DFT results

InSc4YN6 (P2/m) by GGA-PBEsol → calculated minimum direct band gap 0.416 eV
ScLa4SbSe2 (P2/m), on the lattice of La4BiSbSe2 by r²SCAN → bulk modulus B 50 GPa
C12H10Cl2CdN2O4 (P-1) by DD-r2SCANH → calculated minimum direct band gap 5.550 eV
Ga2Se2Te (I4_1md), -0.5% biaxial strain in the (100) plane by HSE → calculated minimum direct band gap 2.694 eV, mh* (harmonic average over directions) 0.484 m0, E_strained − E_unstrained 0.053 meV/atom, average of the two in-plane principal stresses (tension taken as positive) -0.299 GPa